{"compound": "Sn(C₂H₃N₃)(OH)(H₂O)₂⁺ (aq)", "system": "distorted seesaw, singlet, ligand bound by 1 ring N, protonated at ring N; ligand, in any protonation state: 1,2,4-triazole", "method": "B3LYP-D4/C-PCM with no outer waters", "d(O–H) of the most positively charged hydrogen [Å]": 0.972, "vibrational ZPE [kJ mol⁻¹]": 320.8, "co-ordination number of the tin centre": 4}
{"compound": "aqueous [TaO(OH)3(H2O)2]", "system": "distorted octahedral, singlet", "method": "B3LYP-D4/C-PCM with no outer waters", "d(O–H) of the most positively charged hydrogen [Å]": 0.971, "vibrational ZPE [kJ mol⁻¹]": 237.2, "co-ordination number of the tantalum centre": 6}
{"compound": "[Si(C₄H₄O₅)(OH)₂(H₂O)]⁰(aq)", "system": "trigonal bipyramidal, singlet, ligand bound by 1 alcohol O and 1 carboxyl O, protonated at carboxyl O; ligand, in any protonation state: L-malate", "method": "B3LYP-D4/C-PCM with no outer waters", "d(O–H) of the most positively charged hydrogen [Å]": 0.974, "vibrational ZPE [kJ mol⁻¹]": 379.1, "co-ordination number of the silicon centre": 5}
{"compound": "aqueous [TiF(OH)3(H2O)2]", "system": "distorted octahedral, singlet", "method": "B3LYP-D4/C-PCM with no outer waters", "d(O–H) of the most positively charged hydrogen [Å]": 0.971, "vibrational ZPE [kJ mol⁻¹]": 231.0, "co-ordination number of the titanium centre": 6}
{"compound": "[Ni(OH)₃(H₂O)₃]⁰(aq)", "system": "octahedral, one unpaired electron", "method": "B3LYP-D4/C-PCM with no outer waters", "d(O–H) of the most positively charged hydrogen [Å]": 0.973, "vibrational ZPE [kJ mol⁻¹]": 296.9, "co-ordination number of the nickel centre": 6}
{"compound": "aqueous species In(C₂H₃N₃)₂(H₂O)₄³⁺", "system": "octahedral, singlet, ligand bound by 2 ring N, protonated at ring N ×2; ligand, in any protonation state: 1,2,4-triazole", "method": "B3LYP-D4/C-PCM with no outer waters", "d(O–H) of the most positively charged hydrogen [Å]": 0.973, "vibrational ZPE [kJ mol⁻¹]": 588.1, "co-ordination number of the indium centre": 6}
{"compound": "[Ni(NO₃)₃(H₂O)₃]⁻(aq)", "system": "octahedral, triplet, ligand bound by 3 O; ligand, in any protonation state: nitrate", "method": "B3LYP-D4/C-PCM with no outer waters", "d(O–H) of the most positively charged hydrogen [Å]": 0.971, "vibrational ZPE [kJ mol⁻¹]": 325.1, "co-ordination number of the nickel centre": 6}
{"compound": "[Cu(CH₃S)(H₂O)₂]⁰(aq)", "system": "distorted T-shaped, singlet, ligand bound by 1 thiol S; ligand, in any protonation state: methanethiolate", "method": "B3LYP-D4/C-PCM with no outer waters", "d(O–H) of the most positively charged hydrogen [Å]": 0.971, "vibrational ZPE [kJ mol⁻¹]": 224.3, "co-ordination number of the copper centre": 3}
{"compound": "[ZnF₃(OH)]2- (solvent: water)", "system": "tetrahedrally coordinated, S = 0 state", "method": "B3LYP-D4/C-PCM with no outer waters", "d(O–H) of the most positively charged hydrogen [Å]": 0.968, "vibrational ZPE [kJ mol⁻¹]": 41.0, "co-ordination number of the zinc centre": 4}
{"compound": "aqueous [TaO(H3SiO4)(OH)3(H2O)]⁻", "system": "distorted octahedral, singlet, ligand bound by 1 O, protonated at O ×3; ligand, in any protonation state: silicate", "method": "B3LYP-D4/C-PCM with no outer waters", "d(O–H) of the most positively charged hydrogen [Å]": 0.969, "vibrational ZPE [kJ mol⁻¹]": 299.5, "co-ordination number of the tantalum centre": 6}
{"compound": "[Ru(C₃H₂O₄)(H₂O)₄]⁰(aq)", "system": "octahedral, singlet, ligand bound by 2 carboxyl O; ligand, in any protonation state: malonate", "method": "B3LYP-D4/C-PCM with no outer waters", "d(O–H) of the most positively charged hydrogen [Å]": 0.972, "vibrational ZPE [kJ mol⁻¹]": 408.7, "co-ordination number of the ruthenium centre": 6}
{"compound": "aqueous [Cu(C4H3O6)(H2O)3]⁻", "system": "square pyramidal, doublet, ligand bound by 1 alcohol O and 1 carboxyl O, protonated at alcohol O; ligand, in any protonation state: L-tartrate", "method": "B3LYP-D4/C-PCM with no outer waters", "d(O–H) of the most positively charged hydrogen [Å]": 0.972, "vibrational ZPE [kJ mol⁻¹]": 403.8, "co-ordination number of the copper centre": 5}
{"compound": "[Hf(C₅H₇O₂)(OH)(H₂O)₄]²⁺(aq)", "system": "pentagonal bipyramidal, singlet, ligand bound by 2 carbonyl O; ligand, in any protonation state: acetylacetonate", "method": "B3LYP-D4/C-PCM with no outer waters", "d(O–H) of the most positively charged hydrogen [Å]": 0.972, "vibrational ZPE [kJ mol⁻¹]": 583.1, "co-ordination number of the hafnium centre": 7}
{"compound": "Ce(HO₂)₃(H₂O)₄⁺ (aq)", "system": "roughly bicapped square antiprismatic, singlet, ligand bound by 3 O and 3 OH, protonated at coordinated O ×3; ligand, in any protonation state: peroxide", "method": "B3LYP-D4/C-PCM with no outer waters", "d(O–H) of the most positively charged hydrogen [Å]": 0.971, "vibrational ZPE [kJ mol⁻¹]": 382.0, "co-ordination number of the cerium centre": 10.0}
{"compound": "aqueous species Co(H₂O)₆³⁺", "system": "S = 0 state in an octahedral environment", "method": "B3LYP-D4/C-PCM with no outer waters", "d(O–H) of the most positively charged hydrogen [Å]": 0.976, "vibrational ZPE [kJ mol⁻¹]": 414.8, "harmonic wavenumber of the symmetric Co–ligand stretch [cm⁻¹]": 479, "co-ordination number of the cobalt centre": 6}
{"compound": "[CrF₄(OH)(H₂O)]2- (solvent: water)", "system": "spin-3/2 octahedral complex", "method": "B3LYP-D4/C-PCM with no outer waters", "d(O–H) of the most positively charged hydrogen [Å]": 0.971, "vibrational ZPE [kJ mol⁻¹]": 116.0, "co-ordination number of the chromium centre": 6}
{"compound": "Co(C₄H₄NO₂)(H₂O)₅⁺ (aq)", "system": "octahedral, quartet, ligand bound by 1 amide N; ligand, in any protonation state: succinimidate", "method": "B3LYP-D4/C-PCM with no outer waters", "d(O–H) of the most positively charged hydrogen [Å]": 0.971, "vibrational ZPE [kJ mol⁻¹]": 535.2, "co-ordination number of the cobalt centre": 6}
{"compound": "[As(C₆H₄O₂)(OH)₄]⁻(aq)", "system": "octahedral, singlet, ligand bound by 2 phenolic O; ligand, in any protonation state: catecholate", "method": "B3LYP-D4/C-PCM with no outer waters", "d(O–H) of the most positively charged hydrogen [Å]": 0.970, "vibrational ZPE [kJ mol⁻¹]": 376.1, "co-ordination number of the arsenic centre": 6}
{"compound": "[Hg(C₃H₄N₂)(H₂O)₅]²⁺(aq)", "system": "distorted octahedral, singlet, ligand bound by 1 ring N, protonated at ring N; ligand, in any protonation state: imidazole", "method": "B3LYP-D4/C-PCM with no outer waters", "d(O–H) of the most positively charged hydrogen [Å]": 0.973, "vibrational ZPE [kJ mol⁻¹]": 501.9, "co-ordination number of the mercury centre": 6}
{"compound": "[NbOF₂(OH)₃]2- (solvent: water)", "system": "S = 0 state in an octahedral environment", "method": "B3LYP-D4/C-PCM with no outer waters", "d(O–H) of the most positively charged hydrogen [Å]": 0.968, "vibrational ZPE [kJ mol⁻¹]": 114.9, "co-ordination number of the niobium centre": 6}
{"compound": "Pt(NO₃)(H₂O)₃⁺ (aq)", "system": "square planar, singlet, ligand bound by 1 O; ligand, in any protonation state: nitrate", "method": "B3LYP-D4/C-PCM with no outer waters", "d(O–H) of the most positively charged hydrogen [Å]": 0.976, "vibrational ZPE [kJ mol⁻¹]": 247.0, "co-ordination number of the platinum centre": 4}
{"compound": "[Cu(NH₃)₄(H₂O)₂]²⁺(aq)", "system": "octahedral, one unpaired electron", "method": "B3LYP-D4/C-PCM with no outer waters", "d(O–H) of the most positively charged hydrogen [Å]": 0.970, "vibrational ZPE [kJ mol⁻¹]": 524.1, "co-ordination number of the copper centre": 6}
{"compound": "Si(OH)₃(H₂O)₂⁺ (aq)", "system": "TBP geometry, singlet", "method": "B3LYP-D4/C-PCM with no outer waters", "d(O–H) of the most positively charged hydrogen [Å]": 0.974, "vibrational ZPE [kJ mol⁻¹]": 250.1, "co-ordination number of the silicon centre": 5}
{"compound": "aqueous species Fe(CH₄N₂O)(H₂O)₅³⁺", "system": "octahedral, sextet, ligand bound by 1 carbonyl O; ligand, in any protonation state: urea", "method": "B3LYP-D4/C-PCM with no outer waters", "d(O–H) of the most positively charged hydrogen [Å]": 0.973, "vibrational ZPE [kJ mol⁻¹]": 497.0, "co-ordination number of the iron centre": 6}